## InGaNSb in R3m, rhombohedral
PBEsol results
remark: doubtful
intrinsic resistivity at 300 K: 47 μΩ-cm

## SnSi3 in Fmm2, on the lattice of GeSi3
PBEsol results
average nearest-neighbor distance: 2.323 Å
average distance from the Sn site to its 4 nearest neighbors: 2.485 Å

## zinc-blende InP in F-43m, cubic, uniaxially strained by +1.5% along [001]
GFN1-xTB (tight binding) results
strain-induced change in total energy: 0.900 meV/atom
uniaxial stress (tension positive): 0.738 GPa

## HfNiSn half-Heusler
HSE06 results
calculated Eg: 0.5 eV
experimental value: band gap = 0.22 eV (half-Heusler, approximate, undoped)

## hcp Y in P63/mmc, hexagonal, +1.5% (11-20) biaxial strain
MACE-MPA-0 (machine-learned potential) results
strain-induced change in total energy: 3.895 meV/atom
half-trace of the in-plane stress tensor (compression negative): 1.249 GPa

## half-Heusler ScNiSb in F-43m, cubic
PBEsol results
remark: doubtful: the gap is so narrow that the bands may be inverted
direction-averaged hole mass mh (harmonic mean): 0.355 mₑ

## TiPtSi in F-43m, cubic
GW (G₀W₀@PBE) results
calculated Eg: 1.3 eV

## AlBAs2 in P-4m2, tetragonal
HSE06@PBE results
calculated smallest valence-to-conduction band gap at the same k-point: 1.399 eV

## Pt in Fm-3m, cubic
r2SCAN results
density of states within about 0.2 eV of the Fermi energy: 1.738 states/eV per atom
mean magnitude of the group velocity on the Fermi surface: 4.390 10⁵ m/s
direction-averaged ωp: 8.883 eV
directionally averaged resistivity–mean free path product: 3.592 10⁻¹⁶ Ω m²
experimental value: plasma energy = 5.1 eV

## delta-AuSn, +1.6% (11-20) biaxial strain
PBE results
density of states within about 0.2 eV of the Fermi energy: 0.338 states/eV per atom
mean magnitude of the group velocity on the Fermi surface: 11.32 10⁵ m/s
strain-induced change in total energy: 3.158 meV/atom
half-trace of the in-plane stress tensor (compression negative): 1.268 GPa

## B3 AlP, +1.2% (001) biaxial strain
PBEsol+D3(BJ) results
V/N: 20 Å3/atom

## B2 MgAg in Pm-3m, cubic, +4.5% equibiaxial strain in (001), other strain components zero
PBEsol results
density of states within about 0.2 eV of the Fermi energy: 0.291 states/eV per atom
mean magnitude of the group velocity on the Fermi surface: 12.44 10⁵ m/s
direction-averaged ωp: 8.273 eV
intraband plasma frequency ωp (E ∥ ab): 8.283 eV
c-axis Drude plasma frequency: 8.253 eV
directionally averaged resistivity–mean free path product: 9.518 10⁻¹⁶ Ω m²